{"compound": "Pd5AuAg2", "space_group": "Pbam", "method": "DFT (r2SCAN)", "a-axis length [Å]": 5.618, "b [Å]": 11.24, "lattice parameter c [Å]": 3.993}
{"compound": "LaAg5Zn7", "space_group": "C2", "method": "DFT (PBEsol)", "a-axis length [Å]": 10.62, "b [Å]": 8.968, "lattice parameter c [Å]": 5.435, "ρ_calc [g/cm³]": 8.467, "mean nearest-neighbour (NN) spacing [Å]": 2.661, "β (conventional cell) [deg]": 120.6}
{"compound": "Hf2Ti3CN4", "space_group": "I4mm", "system": "Zr dopant on a Hf site (Zr(Hf)) (next to 1 C and 5 N), 10% Zr", "method": "DFT (r2SCAN)", "a-axis length [Å]": 3.103, "lattice parameter c [Å]": 22.02, "average bond length at the dopant site (6 nearest neighbors) [Å]": 2.254, "ΔV/V (per-atom volumes) [%]": 0.188}
{"compound": "Hf3Si3N8", "space_group": "C2", "system": "Ga dopant on a Si site (Ga(Si)) (site 2 of 2), 1 in 6", "method": "DFT (r2SCAN)", "a-axis length [Å]": 9.469, "b [Å]": 7.317, "lattice parameter c [Å]": 6.583, "average bond length at the dopant site (4 nearest neighbors) [Å]": 2.041, "ΔV/V (per-atom volumes) [%]": 2.204}
{"compound": "copper(I) tetrathiophosphate", "space_group": "I-42m", "method": "DFT (r2SCAN)", "a-axis length [Å]": 5.187, "lattice parameter c [Å]": 10.18}
{"compound": "Nb2WMo4", "space_group": "Fmm2", "system": "Ta dopant on a Nb site (Ta(Nb)) (next to 2 Mo, 4 Nb and 2 W), 25% Ta", "method": "DFT (r2SCAN)", "a-axis length [Å]": 3.187, "b [Å]": 4.524, "lattice parameter c [Å]": 31.56, "average bond length at the dopant site (8 nearest neighbors) [Å]": 2.784, "ΔV/V (per-atom volumes) [%]": -0.011}
{"compound": "CaZnHf2N4", "space_group": "Cmcm", "system": "Sc substituting for Ca, 1 in 4", "method": "DFT (r2SCAN)", "a-axis length [Å]": 3.240, "b [Å]": 10.80, "lattice parameter c [Å]": 11.37, "average bond length at the dopant site (2 nearest neighbors) [Å]": 2.179, "ΔV/V (per-atom volumes) [%]": -0.550}
{"compound": "MnCoSi2", "space_group": "P4/mmm", "method": "DFT (r2SCAN)", "a-axis length [Å]": 3.848, "lattice parameter c [Å]": 2.796}